{"formula": "Si dangling bond (backed by two Si and one O) with added F near the interface of HfO2/SiO2 on Si(001)", "case": "0.5 Å into the silicon from its lower (001) interface with SiO2 (interface 4)", "xc": "HISS", "remark": "one site in one model; the site was built around H, so may be tight; a lower structure may be missing; not checked against measurements", "E_b(F) at constant q = 0 (vs. free F atom, E_b > 0 means bound) [eV]": 6.35, "F detachment energy to a free atom (electron chemical potential at the Si valence band top, positive if bound) [eV]": 6.00, "E_b vs. free F atom (E_F at Si midgap, positive if bound) [eV]": 6.35, "dissociation energy to release a free F atom with the Fermi level at the CBM of Si (positive if bound) [eV]": 6.35}
{"formula": "defect complex of an oxygen vacancy and an added fluorine atom near the a-Al2O3/a-InGaZnO4 heterointerface", "case": "within non-crystalline Al2O3, 1.4 Å from interface no. 2", "xc": "r2SCAN", "remark": "one site in one model; not checked against measurements", "E_b(F) at constant q = +1 (vs. free F atom, E_b > 0 means bound) [eV]": 7.64}
{"formula": "defect complex of an oxygen vacancy and an added fluorine atom near the a-HfO2/a-InGa3Zn2O8 heterointerface", "case": "within non-crystalline InGa3Zn2O8, 0.7 Å from interface no. 2", "xc": "HSE06", "remark": "one site in one model; a lower structure may be missing; not checked against measurements", "energy released on binding a free F atom, with the Fermi level at the valence-band maximum of amorphous InGa3Zn2O8 [eV]": 2.20, "E_b(F) at E_F = midgap of a-InGa3Zn2O8 (vs. free F atom, E_b > 0 means bound) [eV]": 3.63, "F binding energy with E_F at the conduction band edge of a-InGa3Zn2O8 (free-atom reference, positive = bound) [eV]": 5.06}
{"formula": "a regular Si-Si bond with added F near the interface of Si4O5N2 on Si(001)", "case": "1.0 Å into the Si from interface 1", "xc": "r2SCAN", "remark": "one site in one model; the defect moves or rebonds away from this site; not checked against measurements", "E_b(F) at constant q = 0 (vs. free F atom, E_b > 0 means bound) [eV]": 4.18, "dissociation energy to release a free F atom with the Fermi level at the CBM of Si (positive if bound) [eV]": 4.18}
{"formula": "defect complex of an oxygen vacancy and an added fluorine atom near the a-SiO2/a-InGaZnO4 heterointerface", "case": "within non-crystalline InGaZnO4, 0.8 Å from interface no. 1", "xc": "HISS", "remark": "one site in one model; not checked against measurements", "E_b(F) at constant q = +1 (vs. free F atom, E_b > 0 means bound) [eV]": 7.01}
{"formula": "Ge dangling bond (backed by three O) with added F near the interface of nitrided GeO2 on Ge(001)", "case": "within non-crystalline GeO2, 5.1 Å from interface no. 1", "xc": "HSE06", "remark": "one site in one model; the site was built around H, so may be tight; a lower structure may be missing; not checked against measurements", "E_b(F) at constant q = 0 (vs. free F atom, E_b > 0 means bound) [eV]": 5.27, "dissociation energy to release a free F atom with the Fermi level at the CBM of Ge (positive if bound) [eV]": 5.03}
{"formula": "•Si≡C3 center with F added close to the interface of SiO2 with (11-20)-oriented 4H-SiC", "case": "0.8 Å from interface 2, 4H-SiC side", "xc": "HISS", "remark": "one site in one model; the site was built around H, so may be tight; a lower structure may be missing; not checked against measurements", "E_b(F) at constant q = 0 (vs. free F atom, E_b > 0 means bound) [eV]": 6.03, "F binding energy E_b (vs. free atom, positive = bound, E_F at the 4H-SiC VBM) [eV]": 4.04, "binding energy with respect to free atomic fluorine for a mid-gap Fermi level in 4H-SiC (positive means favourable) [eV]": 5.88, "binding energy relative to an isolated F atom with the Fermi level at the conduction band minimum of 4H-SiC (positive = bound) [eV]": 5.78}
{"formula": "an O vacancy with added F near the interface of amorphous HfO2 on amorphous In3GaZn2O8", "case": "1.2 Å into the amorphous In3GaZn2O8 from interface 1", "xc": "r2SCAN", "remark": "one site in one model; the defect moves or rebonds away from this site; a lower structure may be missing; not checked against measurements", "energy released on binding a free F atom, with the Fermi level at the valence-band maximum of amorphous In3GaZn2O8 [eV]": 3.63, "E_b(F) at E_F = midgap of a-In3GaZn2O8 (vs. free F atom, E_b > 0 means bound) [eV]": 4.22, "F binding energy with E_F at the conduction band edge of a-In3GaZn2O8 (free-atom reference, positive = bound) [eV]": 4.81}
{"formula": "a regular As-As bond with added F near the interface of Al2O3 on As-terminated In0.5Ga0.5As(001)", "case": "1.2 Å into the In0.5Ga0.5As from interface 1, the upper As-terminated (001) face of In0.5Ga0.5As against Al2O3", "xc": "r2SCAN", "remark": "one site in one model; the passivant doesn't stay bonded at the defect; includes a wider rearrangement of the stack; not checked against measurements", "E_b(F) at constant q = +1 (vs. free F atom, E_b > 0 means bound) [eV]": 4.56, "E_b(F) at constant q = 0 (vs. free F atom, E_b > 0 means bound) [eV]": 5.10, "F binding energy E_b (free-atom reference, E_F at the In0.5Ga0.5As VBM, positive = bound) [eV]": 5.37, "F binding energy E_b (free-atom reference, positive if bound, E_F at In0.5Ga0.5As midgap) [eV]": 5.46, "energy released on binding a free F atom with the Fermi level at the bottom of the In0.5Ga0.5As conduction band [eV]": 5.56}
{"formula": "near-interface O vacancy with F incorporated in an amorphous Al2O3/bixbyite In2O3(001) stack", "case": "within non-crystalline Al2O3, 0.1 Å from interface no. 1", "xc": "HISS", "remark": "one site in one model; a nearby site is lower; a lower state of another sort isn't counted; a lower structure may be missing; not checked against measurements", "E_b(F) (isolated-atom reference, E_F = E_V of bixbyite In2O3, positive if bound) [eV]": 2.47, "energy gain on capture of a neutral F atom from vacuum (Fermi level at the gap centre of In2O3 in the bixbyite structure, positive if exothermic) [eV]": 4.24}
{"formula": "defect complex of an oxygen vacancy and an added fluorine atom near the a-HfO2/a-InGaZn4O7 heterointerface", "case": "within non-crystalline HfO2, 5.4 Å from interface no. 1", "xc": "r2SCAN", "remark": "one site in one model; the defect moves or rebonds away from this site; a lower structure may be missing; not checked against measurements", "energy released on binding a free F atom, with the Fermi level at the valence-band maximum of amorphous InGaZn4O7 [eV]": 2.74, "E_b(F) at E_F = midgap of a-InGaZn4O7 (vs. free F atom, E_b > 0 means bound) [eV]": 3.40, "F binding energy with E_F at the conduction band edge of a-InGaZn4O7 (free-atom reference, positive = bound) [eV]": 4.06}
{"formula": "N vacancy with added F near the interface of Al2O3 on GaN(0001)", "case": "depth 1.5 Å in the GaN, Ga-polar (0001) face against Al2O3, interface 1", "xc": "HSE06", "remark": "one site in one model; not checked against measurements", "E_b(F) at constant q = 0 (vs. free F atom, E_b > 0 means bound) [eV]": 4.92}
{"formula": "Ge_3≡Ge• + F near the Al2O3/Ge(001) interface", "case": "0.3 Å inside the Ge from interface 1, where its top (001) surface meets Al2O3", "xc": "HISS", "remark": "one site in one model; includes a wider rearrangement of the stack; the site was built around H, so may be tight; a lower structure may be missing; the passivant also bonds to other atoms; not checked against measurements", "F detachment energy to a free atom (electron chemical potential at the Ge valence band top, positive if bound) [eV]": 3.36, "E_b vs. free F atom (E_F at Ge midgap, positive if bound) [eV]": 3.83, "dissociation energy to release a free F atom with the Fermi level at the CBM of Ge (positive if bound) [eV]": 4.29}
{"formula": "an O vacancy with added F near the interface of amorphous Al2O3 on amorphous In3GaZn2O8", "case": "0.6 Å into the amorphous In3GaZn2O8 from interface 2", "xc": "r2SCAN", "remark": "one site in one model; a lower structure may be missing; not checked against measurements", "energy released on binding a free F atom, with the Fermi level at the valence-band maximum of amorphous In3GaZn2O8 [eV]": 5.11, "E_b(F) at E_F = midgap of a-In3GaZn2O8 (vs. free F atom, E_b > 0 means bound) [eV]": 5.70, "F binding energy with E_F at the conduction band edge of a-In3GaZn2O8 (free-atom reference, positive = bound) [eV]": 6.29}
{"formula": "an O vacancy with added F near the interface of amorphous Al2O3 on amorphous InGaZn4O7", "case": "1.0 Å into the amorphous InGaZn4O7 from interface 1", "xc": "HISS", "remark": "one site in one model; not checked against measurements", "E_b(F) at constant q = +1 (vs. free F atom, E_b > 0 means bound) [eV]": 6.44, "F binding energy with E_F at the conduction band edge of a-InGaZn4O7 (free-atom reference, positive = bound) [eV]": 5.32}
{"formula": "Si_3≡Si• + F near the HfO2/Si(001) interface", "case": "0.6 Å inside the Si from interface 1, where its top (001) surface meets HfO2", "xc": "HSE06", "remark": "one site in one model; the site was built around H, so may be tight; a lower structure may be missing; not checked against measurements", "E_b(F) at constant q = 0 (vs. free F atom, E_b > 0 means bound) [eV]": 5.33, "E_b vs. free F atom (E_F at Si midgap, positive if bound) [eV]": 5.33, "dissociation energy to release a free F atom with the Fermi level at the CBM of Si (positive if bound) [eV]": 5.05}